First-principles data

rhombohedral MgNi6In8 [R-3] was studied in r2SCAN meta-GGA, where its EFG Vzz (Mg) equals 2.64 ×10²¹ V/m², its Mg quadrupolar asymmetry parameter ηQ equals 0.00, its magnitude of the Mg quadrupole coupling constant equals 12.7 MHz, its highest Mg NQR frequency equals 3.82 MHz, its EFG Vzz (Ni) equals 0.59 ×10²¹ V/m² and its Ni quadrupolar asymmetry parameter ηQ equals 0.81.

orthorhombic YHf4N6 [Cmcm] was studied in r2SCAN meta-GGA, where its computed band gap Eg equals 0.00 eV.

rhombohedral CeSc3Ru3 [R3m] was studied in r2SCAN meta-GGA, where its interband ε2 at 3 eV equals 22 and its interband ε2 at 5 eV equals 11.

Within r2SCAN+U, Sr2CoRuO6 [C2/m] is found to have a bulk modulus B0 of 164 GPa.